First-principles data

Task: estimate the GFN1-xTB (tight binding) result for Al5P4Sb [R3m].
Answer: volume 22.0 Å^3/atom

Task: estimate the MGGAC result for VGe2 [P6_222].
Answer: calculated energy band gap 0.00 eV